Simulation summary

Formula; Symmetry; System; Theory; Remark; Result
CuCdSi3As5; Pna21, No. 33; -; r2SCAN+rVV10; -; E_f -0.1 eV atom⁻¹
Ba3Mn2As2Te2; I4/mmm, No. 139; -; HSE06 hybrid DFT; -; "computed band gap including spin-orbit coupling 1.43 eV; density ρ 5.67 g/cc; energy above the lowest-energy combination of other phases 76 meV atom⁻¹"
KTlBr4; Pnma; (102) surface; r2SCAN+rVV10; perhaps lowered by a distortion; surface formation energy 0.2 J/m2
Ti2SiN4; C2/m, No. 12; -; r2SCAN meta-GGA; -; E_f -1.5 eV atom⁻¹
CaPdAs; Pnma, No. 62; -; r2SCAN meta-GGA; -; bulk modulus K 86 GPa
Mn2GeWO6; P21/c, No. 14; -; HSE06 hybrid DFT; -; E_f -1.8 eV atom⁻¹
FeCoNi2Al2; P-3m1; -; r2SCAN meta-GGA; -; E_f -0.4 eV atom⁻¹
Te8O17F15; P1; -; HSE06 hybrid DFT; -; computed bandgap 3.1 eV
MnV4O5; Cmcm, No. 63; -; r2SCAN+U; -; bulk modulus K 179 GPa
ZnGeAsP; I212121; -; r2SCAN+rVV10; -; "shear modulus 49 GPa; E 123 GPa"
InSbO3; P21/c, No. 14; -; r2SCAN+rVV10; -; net magnetic moment μ 0.0 Bohr magnetons per atom
Sc2NiCu; P4/mmm; (103) surface, no spin; r2SCAN meta-GGA; -; work function 3.5 eV
YMo3O6; C2/m; -; r2SCAN meta-GGA; -; net magnetic moment μ 0.0 Bohr magnetons per atom
B8O3S6(10-10) surface; P321, No. 150; -; r2SCAN+rVV10; -; surface formation energy 1.0 J/m2
SrMnF6; R-3, No. 148; -; the RPA on formation and cohesion (on r2SCAN's orbitals); from α-Mn; formation energy in the random phase approximation -3.12 eV atom⁻¹
Li6MgNiCr6O14; R-3; -; r2SCAN+U; -; bulk modulus K 149 GPa
Zr3O; Imma; (010) surface; r2SCAN meta-GGA; -; surface formation energy 2.1 J/m2
Mg2Au; Pnma; -; r2SCAN meta-GGA; -; net magnetic moment μ 0.0 Bohr magnetons per atom
Bi2Mg8Te5; I-4m2, No. 119; -; r2SCAN+rVV10; -; "density ρ 4.26 g/cc; energy above the lowest-energy combination of other phases 12 meV atom⁻¹; E_coh per atom 2.92 eV atom⁻¹"
Sr2Y2Al3TaO12; Pc, No. 7; -; r2SCAN meta-GGA; -; average volume per atom 11 Å^3/atom
ZrCoNi2P; I4/mmm, No. 139; -; r2SCAN+rVV10; -; "maximum local magnetic moment 1.83 μ_B; volume magnetization μ_0M 0.00 T; absolute DOS spin polarization at E_F 0.00 %; energy gain of the FM state over the most stable alternative spin configuration -17 meV per magnetic atom"
Co2FeSi; Fm-3m, No. 225; -; r2SCAN+rVV10; -; "density ρ 7.70 g/cc; energy above the lowest-energy combination of other phases -42 meV atom⁻¹; E_coh per atom 5.35 eV atom⁻¹; D(E_F) 0.17 per eV per atom"
ScRuMoO6; P21/c, No. 14; -; r2SCAN meta-GGA; -; "density ρ 5.66 g/cc; energy above the lowest-energy combination of other phases 79 meV atom⁻¹; E_coh per atom 5.92 eV atom⁻¹"
InZrTaN4; Pnma, No. 62; -; r2SCAN meta-GGA; -; computed bandgap 1.6 eV
Co3Ni4Pt(011) surface; Amm2, No. 38; -; r2SCAN meta-GGA; -; surface formation energy 2.1 J/m2
CoFeSe3; Pca21, No. 29; -; r2SCAN+rVV10; the magnetic order is undecided; "maximum local magnetic moment 3.10 μ_B; volume magnetization μ_0M 0.12 T"
iron titanium trioxide; Cc, No. 9; -; a study of an altermagnet's splitting in HSE06 (with r2SCAN+U's k-mesh correction); from a coarse k-mesh; mean AM spin splitting at the HSE06 level 0.024 eV
La2AgO4; I4/mmm, No. 139; -; HSE06 hybrid DFT; -; average volume per atom 15 Å^3/atom
Ga2SnO3; P-3m1, No. 164; -; r2SCAN+rVV10; -; net magnetic moment μ 0.0 Bohr magnetons per atom
SiAs2S5; C2; -; r2SCAN+rVV10; -; E_f -0.3 eV atom⁻¹
LiNiO2; C2/m; -; r2SCAN+U; -; bulk modulus K 157 GPa
MgZn2Se3(101) surface; Cc, No. 9; -; r2SCAN meta-GGA; -; surface formation energy 0.5 J/m2